Calculated properties

Q: What does HSE06-D3(BJ)//r2SCAN+rVV10 give for the reaction In (adatom) + Al (top layer) → In (top layer) + Al (adatom) (incorporation of an adatom) on clean AlN(11-20) surface (1.07 nm² slab cell) (remark: not checked against measurements)?
A: The incorporation energy, with negative values meaning that incorporation is favored is 2.76 eV.